crystal; symmetry; case; theory; remark; result
vitreous Nb2O5; -; reaction Nb-O + H2S → Nb-SH + H-O of one molecule with one Nb-O bond, at one 3.39 Å bond picked for a low transition state, with the attacked Nb bonded to 5 O, and the leaving O to 2 Nb at angles of 113° and 134° to the bond; r2SCAN+rVV10; "a learned potential made the glass; other bonds change too; counted from a lower form of the glass"; ZPE(pre-reaction complex) − ZPE(free molecule) − ZPE(empty glass) 0.10 eV
Cr-substituted GaN in the rocksalt structure (Cr cation-site fraction 16.7%); -; stress-free, one quasi-random Ga40Cr8N48 cell; DFT (LDA); "the same calculation in r2SCAN+rVV10 missed its lab check; an electronic state is unsure"; energy referenced to the wurtzite polymorph 545.9 meV per formula unit
Cl guest atoms at the symmetric (10-13)[1-210] tilt boundary of hcp Ru; -; substituting for Ru, 1.5 solute atoms per nm²; LAK + Landauer transport; "the same calculation in r2SCAN missed its lab check on pure metals' clean boundaries; may not be converged"; "change in specific resistance relative to the clean grain boundary 0.099 fΩ m²; specific resistance (resistance × area) 0.418 fΩ m²; mean electron reflection probability 42.6 %; Landauer G/A 1.019 ×10¹⁵ S/m²"
a free-standing (-111) film of 6 cation layers cut from monoclinic (P21/c) Hf0.5Zr0.5O2; -; Hf and Zr in alternate planes, with 2 H2O taken up on each face, doped with 2 La for Hf and 1 O vacancy per 44 Å² cell, dopants in the outermost cation layer at the face with the higher vacuum level before doping; r2SCAN+rVV10; "not checked against measurements; includes a lasting rearrangement of the host; sensitive to the arrangement of H"; vacuum-level offset relative to its undoped value (high-E_vac face minus low-E_vac face, labelled prior to doping) -0.36 eV
4H-SiC; P63mc; C on Si's site next to Ga on Si's site, 4H polytype, charge -1, Cs symmetry; RPBE at r2SCAN's lattice; -; average C–C bond length over 3 bonds to the defect C 1.655 Å
gas-phase abstraction pathway from Ga(C2H5)3 + CF3 to Ga(CH3CH)(C2H5)2 + CHF3; -; -; ωB97X-D3(BJ); -; "R_C–H (reacting bond in reactant 1) 1.11 Å; first-reactant Mayer bond order for the C–H bond that undergoes reaction 0.92; Hirshfeld atomic charge on gallium in reactant 1 0.50 e; C Hirshfeld charge (reaction site, first reactant) -0.23 e"
hydroxyl-terminated monoclinic HfO2(-111) with 2.3 terminal and 2.3 bridged OH per nm²; -; "band of the bend of OH bonded to two Hf (the 4th highest in wavenumber of 4 such; one mode per cell) at the reacting site after the step O-H* + RuCp2 → O-Ru(C5H5)* + CpH, 1.3 nm² cell"; rev-vdW-DF2; "not checked against measurements; the product may have lower forms"; integrated IR absorption intensity per cell, polarised along the surface normal 36 km/mol
zinc-blende GaAs; F-43m; As on Ga's site next to Be on Ga's site, charge -1, atom: Be with 4 As at 2.29 Å, part of the defect; r2SCAN ΔSCF; "such values missed their lab check, which had only other elements; one k-point can split like atoms by about 0.3 eV; less sure, as charge may have moved towards the hole"; Be 1s binding energy minus that of beryllium substituting for gallium in charge state -1 0.02 eV
rhodium; Fm-3m; step along [1-12] on the (110) surface, unreconstructed, one layer high, from the vicinal (11 9 -1) surface with terraces 10.9 Å wide, for the Rh atom with 10 neighbours within 3.20 Å; DFT (PBEsol); -; "outward relaxation perpendicular to the vicinal surface relative to the bulk-terminated position 0.00 Å; average relative bond-length change Δd/d_bulk -0.6 %; centroid of the occupied d-projected DOS with respect to E_F -2.77 eV"
a P vacancy near the interface of pseudomorphic In0.5Ga0.5P on GaAs(001); -; 0.7 Å into the In0.5Ga0.5P from interface 1, at a site bonded to 3 Ga + 1 In; HISS; "one site in one model; includes a wider rearrangement of the stack; not converged with the cell's size; the same calculation in HSE06 missed its lab check"; (-1/-3) charge transition level above the VBM of GaAs 1.48 eV
a-InZnO (In:Zn = 1:2); -; "Zn atom (neighbours O at 1.95, 1.98 and 2.04 Å; H at 1.67 Å; nearest metal Zn at 2.71 Å; 1.67 Å from the defect) at an O vacancy holding one H (charge -1; as H on metal; the missing O was bonded to 4 Zn; nearest metals Zn at 1.6 Å, Zn at 1.6 Å, Zn at 1.8 Å, Zn at 2.1 Å and Zn at 3.3 Å)"; DFT (r2SCAN); "such values missed their lab check; a learned potential made the glass; it may ionize in a larger cell; metals trap two of the electrons, and in HSE06 such forms are almost never as stable as charge +1"; "⁶⁷Zn C_Q 21.5 MHz; quadrupolar asymmetry 0.69"
tetragonal strontium titanate; -; point defect Sc_Ti, charge -1, atom: O with 1 Ti at 1.88 Å, 1 Sc at 2.04 Å and 4 Sr at 2.66 to 2.88 Å, 2.0 Å from the defect; r2SCAN ΔSCF; such values missed their lab check; "O 1s core-level shift relative to the same site in the perfect crystal -0.09 eV; O 1s core-level binding energy shift relative to the average over O sites in the perfect crystal -0.08 eV; initial-state O 1s binding-energy shift with respect to the corresponding site in the pristine crystal -0.22 eV; final-state term of the O 1s CLS (referenced to the equivalent site in the defect-free bulk) 0.13 eV"
SiGe:Zn (F-43m, [Zn] = 1.5×10²¹ cm⁻³, 6.25% of the Ge sublattice); -; ordered alloy, periodic array of neutral dopants, at the undoped r2SCAN lattice, no spin-orbit coupling; HSE06 on r2SCAN geometries; not checked against measurements; "ΔE_V on doping (host-core aligned) 0.415 eV; retained spectral weight at the valence band maximum (VBM) 86 %; Zn character at the top of the valence band 7.8 %; energy shift of the bottom of the conduction band on doping, with the cores of the host atoms lined up 0.142 eV; spectral weight retained by the conduction band edge 97 %; CBM weight on Zn 2.1 %"
a-InGaO (In:Ga = 1:5); -; "Ga atom (bonded to 5 O; 3.80 Å from the defect) at interstitial H (charge -1; as a hydroxyl; nearest metals Ga at 2.6 Å, In at 2.7 Å, Ga at 2.8 Å, Ga at 2.9 Å and Ga at 3.2 Å)"; LAK on r2SCAN geometries; "such values missed their lab check; a learned potential made the glass; metals trap two of the electrons, and in HSE06 such forms are almost never as stable as charge +1; includes a lasting rearrangement of the glass"; ⁷¹Ga C_Q -9.5 MHz
ordered Hf0.5Zr0.5O2; Pc; W_Hf–H_i, polar orthorhombic phase, Hf and Zr in alternate (001) planes, charge 0, spin 1/2, about C1 symmetry, nucleus: O with 1 W at 2.12 Å, 2 Zr at 2.16 to 2.30 Å and 1 Hf at 2.26 Å, 2.12 Å from the atom with the most spin; DD-PBE0 on HSE06 geometries; -; "isotropic hyperfine parameter a for ¹⁷O 1.43 MHz; electron–nuclear dipolar coupling constant T for ¹⁷O (A∥ = A_iso + 2T) -4.31 MHz; Voronoi spin population of the atom 0.036 electrons"
a-GaZnO (Ga:Zn = 1:2); -; "O atom (neighbours Ga at 1.85 Å (which has 4 O), Zn at 2.02 Å (4 O), Zn at 2.03 Å (4 O), Zn at 2.20 Å (4 O); 2.89 Å from the defect) at an O vacancy (charge 0; the missing O was bonded to 2 Ga and 1 Zn; nearest metals Ga at 1.5 Å, Ga at 1.6 Å, Zn at 2.0 Å, Zn at 2.7 Å and Zn at 3.6 Å), 1 eV broadening, energy scale calibrated to ZnO's measured peak"; r2SCAN with a full core hole; "not checked against measurements; a learned potential made the glass"; "O K-edge XANES peak height (absolute cross section, peak 1 of 3) 0.99 Mb; cross section at the 2nd of 3 maxima in the O K-edge NEXAFS 0.90 Mb; absolute height of the 3rd of 3 oxygen K-edge absorption peaks 0.52 Mb"
splitting of surface-bound CH2CHCH2 into surface-bound CH2CHCH and H on the Al/Ir-terminated (110) face of IrAl already carrying 3.9 adsorbed aluminum atoms per square nanometer; -; 1.02 nm² cell; optB88-vdW//rev-vdW-DF2; "the same calculation in rev-vdW-DF2 missed its lab check on clean surfaces' barriers; the barrier may be too high, as the path starts above the reactants' lowest state"; "barrier height from the adsorbed reactant to the transition state 1.12 eV; reverse activation barrier from the separately adsorbed products 1.40 eV; transition-state destabilization relative to the clean surface, both energies referenced to the gas (positive = less stable) -0.32 eV"
sinoite (disilicon dinitride oxide); -; Al_Si–P_Si, charge -1, spin 1/2, about C1 symmetry, nucleus: P with 1 O at 1.61 Å and 3 N at 1.71 to 1.89 Å, part of the defect and with the most spin; r2SCAN on HSE06 geometries; this charge is never the stable one; Voronoi spin population of the atom 0.442 electrons
(01-12) surface of α-AlF3 at its pentacoordinate site; -; ligand transfer F* + SiBr4 → Br* + SiFBr3, which hands Br to a top Al atom (originally bonded to 5 F), 1.92 nm² cell; HSE06-D3(BJ)//r2SCAN+rVV10; "r2SCAN+rVV10 missed its lab check on barriers; a more strongly bound state lies off this path; the ligand ends on another atom"; overall activation barrier including product desorption (maximum energy increase from any state to a subsequent one) 0.50 eV
a-InGaZnO (In:Ga:Zn = 1:1:2); -; "O atom (bonded to 1 Ga and 2 Zn; 3.96 Å from the defect) at an O vacancy holding one H (charge -1; as H on metal; the missing O was bonded to 1 In, 1 Ga and 2 Zn; nearest metals In at 1.7 Å, Zn at 2.1 Å, Zn at 2.2 Å, Ga at 2.6 Å and Ga at 3.5 Å)"; DFT (r2SCAN); "such values missed their lab check; a learned potential made the glass; metals trap two of the electrons, and in HSE06 such forms are almost never as stable as charge +1"; "¹⁷O QCC (C_Q) 5.13 MHz; quadrupolar asymmetry 0.28"
OH-bearing amorphous InGaZnO4, rearranged; -; recoil ejection of Ga from the surface, kick along the outward normal to the Ga atom, which has 4 Ga-O bonds to the surface and lies 1.74 Å below the highest atom, 1.16 nm² cell at 0 K, one trajectory after a recoil of 16.41 eV; r2SCAN molecular dynamics; a learned potential made the glass; "Ga kinetic energy perpendicular to the surface at 70.52 fs 4.45 eV; Ga kinetic energy perpendicular to the surface at 87.02 fs 3.21 eV; Ga kinetic energy perpendicular to the surface at 105.02 fs 2.35 eV; Ga kinetic energy perpendicular to the surface at 124.52 fs 1.80 eV; Ga kinetic energy perpendicular to the surface at 148.52 fs 1.49 eV"
lutetium-doped wurtzite GaN (33.3% of cation sites); -; (0001) film at +1% biaxial strain, one quasi-random Ga32Lu16N48 cell, lowest unconstrained path found for polarization reversal in 48 formula units; DFT (LDA); not checked against measurements; polarization switching barrier 71.8 meV per formula unit
bare Cu(111) slab; -; one impact of a neutral 50 eV Ar atom, incident at 75° from the normal, on a line that passes 1.68 Å from Cu at the top and 0.98 Å from Cu at the top, slab at 0 K; r2SCAN molecular dynamics; "the error in the total energy is over a tenth of the energy lost; one trajectory, not a mean"; "final KE of the retained atoms (t = 210 fs) 0.69 eV; increase in potential energy at the end of the 210 fs run 0.67 eV; energy extracted by the damping forces emulating the rest of the solid over the whole 210 fs run 0.58 eV"
adsorbate-free InSb(110); -; neutral As atom on Sb's site, 1.80 nm² cell; rev-vdW-DF2//r2SCAN+rVV10; r2SCAN+rVV10 missed its lab check; "E_seg (layer 6 → top layer), negative if favorable 0.13 eV; energy change on moving the atom from the sixth layer to the second layer -0.01 eV; total-energy difference E_3rd layer − E_6th layer 0.05 eV; segregation energy from layer 6 to layer 4, negative if favorable 0.00 eV"